formula  symmetry  case  functional  remark  result
polar orthorhombic (Pca21) ZrO2 with Gd on 3.12% of the cation sites, Ga on 3.12% of the cation sites and compensating vacancies on 1.56% of the O sites  -  stress-free, one quasi-random Zr30GdGaO63 cell, single domain, axis 1 the long one and 3 along the polarization as counted from fluorite  r²SCAN  not checked against measurements  piezoelectric constant d33 -1.3 pm/V; piezoelectric constant d31 -2.6 pm/V; piezoelectric constant d32 -3.0 pm/V; piezoelectric constant d15 -2.2 pm/V; piezoelectric constant d24 11.9 pm/V; piezoelectric constant d33,f of a clamped film (along c) -3.05 pm/V
m-hafnium dioxide  -  sulfur replacing oxygen (S(O)), charge +3, spin 1/2, on the O site with 3 Hf at a mean 2.08 Å, about C1 symmetry, nucleus: Hf with 7 O at 2.02 to 2.24 Å and 1 S at 3.23 Å, 3.23 Å from the atom with the most spin  PBEsol on HSE06 geometries  this charge is never the stable one  net spin on the atom (in its Voronoi cell) 0.004 electrons
bulk MgCl2 crystal  R-3m  etch reaction MgCl2(s) + 2 NH3(g) → MgCl2(NH3)2(g)  RPBE//r²SCAN+rVV10  only r2SCAN+rVV10 has a lab check's verdict  overall reaction energy per atom removed -0.35 eV
Mg-doped polar orthorhombic HfO2 (Pca2₁) with Mg on 3.12% of cation sites and charge-compensating vacancies on 1.56% of O sites  -  (001) film at -3% biaxial strain, one quasi-random Hf31MgO63 cell, uniform polarization reversal with the polar and spacer layers swapping roles  HSE06 on r²SCAN+rVV10 geometries  not checked against measurements  switching barrier 80.3 meV per formula unit
amorphous indium gallium zinc oxide with an atomic ratio of In:Ga:Zn = 2:2:1  -  O atom (bonded to 1 In, 1 Ga and 1 Zn; 3.70 Å from the defect) at interstitial H (charge -1; as H on metal; nearest metals Ga at 1.5 Å, Ga at 2.5 Å, In at 2.6 Å, In at 3.0 Å and In at 3.1 Å)  r²SCAN  such values missed their lab check; a learned potential made the glass; usually not the lowest form at this charge; includes a lasting rearrangement of the glass  quadrupole coupling C_Q of ¹⁷O 5.05 MHz; field-gradient asymmetry η 0.49
gas-phase reaction Al(CH3CH(CH3)O)(C2H5)2 → Al(C2H5)2(CH3) + CH3CHO  -  -  RPBE//PBE0-D3(BJ)  the same calculation in ωB97M-V missed its lab check on main-group barriers  activation enthalpy at 298 K (one step) 143.8 kJ/mol
H⁻ production by DEA to gas-phase AlH(NCO) with Al(NCO) as the neutral fragment  -  -  CCSD(T)//ωB97X-D3(BJ)  not checked against measurements  thermochemical threshold energy at 0 K 0.83 eV
[Zn(H2O)6]²⁺(aq)  -  octahedral, singlet  ωB97M-V/SMD//B3LYP-D4 with no outer waters  -  HOMO energy -12.048 eV; LUMO energy (may be a diffuse state) 0.319 eV; continuum solvation energy -912.2 kJ/mol; dipole moment (about the center of mass) 6.14 D
reaction Ru(C6H6)(chd)* → Ru(cyclo[CCHCHCHCHCH])(chd)* + H* on Al-terminated RuAl(100)  -  chd: 1,3-cyclohexadiene  harmonic transition-state theory on RPBE//rev-vdW-DF2  the barrier may be too low, as DFT didn't follow the whole path; the reactant is unbound in this method, so this means little  log10 of the forward rate constant in s⁻¹ (200 °C) 1.1; log10 of the forward rate constant in s⁻¹ (300 °C) 3.0; log10 of the forward rate constant in s⁻¹ (400 °C) 4.4
aqueous cleavage of the Sn-O bond of Sn(OH)3-OSn(OH)2CH3 (a cluster model of a tin-oxo resist) by H2O2 (keeping its O-O bond)  -  3 further explicit waters, etchant at 1 mol/L, a path on which the metal first binds the new group  PBE0-D3(BJ)/SMD//B3LYP-D4  this method missed its lab check; includes the metal's uptake of water; the metal may hold too few waters; forms with a further bridge, which can be much lower, were left out  Gibbs energy of the reactant complex relative to the separated reactants (25 °C) -32.8 kJ/mol; Gibbs energy of the first transition state relative to the separated reactants (Sn-O forms, 25 °C) -1.0 kJ/mol; Gibbs energy of the first intermediate relative to the separated reactants (with the bond whole and a new group other than water on the metal, 25 °C) -27.2 kJ/mol; Gibbs energy of the second transition state relative to the separated reactants (2 H transfers, 25 °C) -16.8 kJ/mol; Gibbs energy of the second intermediate relative to the separated reactants (with the bond whole and a new group other than water on the metal, 25 °C) -22.2 kJ/mol; Gibbs energy of the product complex relative to the separated reactants (25 °C) 8.3 kJ/mol
beta-silicon nitride  -  yttrium replacing silicon (Y(Si)), charge -1, no free-carrier scattering, 1e20 defects/cm³, averaged over directions  HSE06 (partly with r²SCAN force constants) + T-matrix and Boltzmann transport  the same calculation in r2SCAN missed its lab check on dopants that give free carriers; the defect's scattering is probably a little low; this method makes the pure crystal's conductivity far too high  lattice thermal conductivity at 300 K (with only the defect's force-constant change) 68.9 W/(m K)
W(110)-(2×1)-O (0.5 ML, threefold hollow sites)  -  reaction BuSH → SBu* + H* (by S-H scission, on the surface's metal atoms; BuSH = butanethiol), 1.13 nm² cell  r²SCAN+rVV10  not checked against measurements  reaction energy (from the separated reactants to the adsorbed products, with the surface annealed) -2.71 eV
gas-phase reaction BCl2(OEt) → BHCl2 + MeCHO  -  -  ωB97M(2)//PBE0-D3(BJ)  not checked against measurements  reaction enthalpy at 298 K 200.2 kJ/mol
surface step SiHOH(ads) → OH(ads) + SiH(ads) on CsCl-structured RuSi(110) with mixed Ru/Si termination  -  -  r²SCAN+rVV10//rev-vdW-DF2  not checked against measurements  reaction energy (each species adsorbed separately) 0.98 eV
V_O–Se complex near the a-SiO2/a-InGaZnO4 interface, model 2  -  0.5 Å into the amorphous InGaZnO4 from interface 1  TASK  one site in one model; shallow levels aren't counted; includes a wider rearrangement of the stack  stable charge with the Fermi level at the VBM of amorphous InGaZnO4 2 e; stable charge with the Fermi level at the CBM of amorphous InGaZnO4 0.00 e
short-circuited V(001)/BaTiO3(001)/V(001) capacitor with a tetragonal P4mm film  -  16 cation planes thick, ending in TiO2 below and BaO above, bcc V strained to fit the film, abrupt single-domain model, polarized away from the top interface, reached by spontaneous reversal from the opposite polarity, at the interface that the polarization points away from  r²SCAN+rVV10  not checked against measurements; the electrode is strained by up to 5.9%  areal density of contacts from the film's O to the electrode's V 6.4 per nm²; shortest length of contacts from the film's O to the electrode's V 1.80 Å; mean length of contacts from the film's O to the electrode's V 1.80 Å; areal density of contacts from the film's Ba to the electrode's V 31.8 per nm²; shortest length of contacts from the film's Ba to the electrode's V 2.91 Å; mean length of contacts from the film's Ba to the electrode's V 3.52 Å